Computed values

RPBE gives a single Rh adatom at a B step (with a triangular microfacet), with Sb in every second site of its edge, of Rh(111) (remark: the same calculation in r2SCAN+rVV10 missed its lab check on metal adatoms; the adatom is metastable, as it's lower once it enters or rearranges the surface; the added element's arrangement is assumed) an adsorption energy at the step's foot, from the free atom (negative if bound) of -4.246 eV. r2SCAN+rVV10 gives the reaction AsH3(g) → AsH2* + H* (dissociative adsorption; AsH2 goes to the In atom and H to the P atom) at two top atoms that surface each other across a trough (bare In and bare P) on bare InP(110) (1.47 nm² surface cell) a As-In distance at the transition state (a bond that the reaction forms) of 2.70 Å, a H-P distance at the transition state (a bond that the reaction forms) of 1.71 Å, a As-H distance at the transition state (a bond that the reaction breaks) of 1.84 Å and a lower bound on the transition state's imaginary frequency of 640 cm-1. transition-state theory on r2SCAN+rVV10 predicts that the reaction O-H* + Ru(cymene)(chd) → O-Ru(chd)(cymene·H)* (Ru(cymene)(chd) = (1,3-cyclohexadiene)(p-cymene)ruthenium) at a full inhibitor layer of acetic acid (bound by AcOH + OH* → C2H3O2* + H2O; 3.4 per nm²), less one molecule per cell, on a-SiO2 slab with 4.1 surface OH per nm² (supercell area 1.45 nm², p_gas = 10 Pa) (remark: not checked against measurements; an unconfirmed saddle; one patch of a glass that a learned potential made; the product can fall back, so it assumes a further step that takes 1 s; the slab has a lower form; with estimated vibrations) has a log10 of the net rate per site in s⁻¹, ignoring competing reactions (150 °C) of -19.1, a log10 of the net rate per site in s⁻¹, ignoring competing reactions (250 °C) of -18.5 and a log10 of the net rate per site in s⁻¹, ignoring competing reactions (350 °C) of -18.2. r2SCAN-D4//ωB97X-D3(BJ) predicts that the fragmentation of gaseous FSO3H into SO2F and OH⁻ upon electron capture (parent molecule: fluorosulfonic acid) (remark: not checked against measurements) has a thermochemical threshold energy at 0 K of 2.04 eV. harmonic transition-state theory on optB88-vdW//rev-vdW-DF2 predicts that the reaction MoCp(CO)2* → Mo(CO)2* + (Cp)* on Mo(110) precovered with 11.4 O per nm² (1.75 nm² cell) (remark: the same calculation in rev-vdW-DF2 missed its lab check on clean surfaces' barriers; the layer rearranges into a higher form than its reference, and a lower one may exist; the layer has a lower arrangement that the search missed; the barrier may be far too high, as the path may not begin at the reactant's lowest pose) has a log10 of the backward rate constant in s⁻¹ (300 °C, per site at unit coverages) of -4.3. B3LYP-D4/C-PCM with 12 explicit outer waters gives the aqueous species Ga(C6H5O)(H2O)5²⁺ (octahedral, singlet, ligand bound by 1 phenolic O; ligand, in any protonation state: phenolate) a mean bond length from Ga to the ligand's phenolic O of 1.930 Å, a mean bond length from Ga to water of 2.023 Å, a number of hydrogen bonds donated to the outer waters of 10 and a number of hydrogen bonds accepted from the outer waters of 2. r2SCAN-D4//ωB97X-D3(BJ) predicts that Si(OCH3)4 + SiH2Cl2 → SiCl(OCH3)3 + SiH2ClOCH3 (gas-phase ligand exchange) (remark: not checked against measurements) has a reaction enthalpy at 298 K of -5.0 kJ/mol. transition-state theory on rev-vdW-DF2//r2SCAN+rVV10 gives the reaction PhCOOH → C7H5O2* + H* (by C-H scission; PhCOOH = benzoic acid) on Cu(111) (clean surface) (supercell area 0.88 nm², p_gas = 10 Pa) (remark: this method missed its lab check on sticking probabilities; with estimated vibrations) a log10 of the rate constant of the reaction from the adsorbed state in s⁻¹ (250 °C) of -1.5. a collision-limit estimate on CCSD(T)//PBE0-D3(BJ) gives the gas-phase reaction ScCp2(iPr) → ScCp2 + iPr (remark: not checked against measurements) a log10 of an upper bound on the high-pressure rate constant in s⁻¹ (200 °C) of -6.0, a log10 of an upper bound on the high-pressure rate constant in s⁻¹ (300 °C) of -1.4 and a log10 of an upper bound on the high-pressure rate constant in s⁻¹ (400 °C) of 1.8. r2SCAN + Boltzmann transport with a constant mean free path gives niobium (structure optimized with r2SCAN) (remark: this method missed its lab check) an ordinary weak-field Hall coefficient at 295 K (negative if electron-like) of 0.949 ×10⁻¹⁰ m³/C. r2SCAN+rVV10 gives H2S adsorbed on hydroxylated m-ZrO2(001), 7.5 bridging OH nm⁻² (molecular adsorption, coverage 0.93 nm⁻²) (remark: not checked against measurements) an adsorption energy (negative if bound) of -0.58 eV. r²SCAN gives phosphorus incorporated on the carbon sublattice neighboring scandium incorporated on the silicon sublattice in 4H-silicon carbide (4H polytype, charge +1, Cs but nearly C3v symmetry, atom: the defect's P, with 3 Si and 1 Sc as neighbours) an on-site force constant (stiffest axis, with all other atoms held) of 24.1 eV/Å², an on-site force constant (middle axis, with all other atoms held) of 23.2 eV/Å² and an on-site force constant (softest axis, with all other atoms held) of 21.6 eV/Å². r2SCAN+rVV10 gives polar orthorhombic (Pca21) HfO2 with Al on 12.5% of the cation sites, Ti on 6.25% of the cation sites and compensating vacancies on 3.12% of the O sites (stress-free, one quasi-random Hf26Al4Ti2O62 cell, single domain, axis 1 the long one and 3 along the polarization as counted from fluorite) (remark: not checked against measurements; the polar phase is strongly distorted; uncertain, as one strain is very soft) a piezoelectric constant d33 of -5.4 pm/V, a piezoelectric constant d31 of -5.1 pm/V, a piezoelectric constant d32 of -1.6 pm/V, a piezoelectric constant d15 of -7.8 pm/V and a piezoelectric constant d24 of 9.2 pm/V. scalar-relativistic r2SCAN gives the potassium–technetium neutral-atom pair in isolation (lowest electronic state found, unrestricted calculation) (remark: spin-contaminated, so the true ground state's may differ) a net number of unpaired spins (1.5 Å apart) of 0.00 and a net number of unpaired spins (1.6 Å apart) of 0.00. r2SCAN + transition-state theory with r2SCAN vibrations predicts that intermetallic Zr4Al3 (P6/mmm) (off-stoichiometric, +0.2 at.% Al) (remark: this method missed its lab check on diffusion in compounds; leaves out a mechanism that could be faster; a lower path may exist) has a Arrhenius activation energy at 300 °C of the net-transport (not tracer) diffusivity of whole formula units (along c) of 4.52 eV, a log10 of the net-transport (not tracer) diffusivity of whole formula units in cm²/s at 100 °C (along c) of -61.0, a log10 of the net-transport (not tracer) diffusivity of whole formula units in cm²/s at 300 °C (along c) of -39.6, a log10 of the net-transport (not tracer) diffusivity of whole formula units in cm²/s at 400 °C (along c) of -33.7, a prefactor of the net-transport (not tracer) diffusivity of whole formula units (along c) of 1 cm²/s and an activation volume of the net-transport (not tracer) diffusivity of whole formula units (along c) of 0.40 atomic volumes. r2SCAN+rVV10 predicts that pseudomorphic Pd on Mg(0001) (remark: this method missed its lab check on wetting; this method wrongly makes the bulk metal magnetic) has an energy per atom to add monolayer 1 from the unstrained bulk metal (negative if it wets) of -0.02 eV, an energy per atom to add monolayer 2 from the unstrained bulk metal of 0.66 eV, an energy per atom to add monolayer 3 from the unstrained bulk metal of 0.26 eV and a change in surface energy from the first monolayer, against the bulk metal of -0.05 J/m².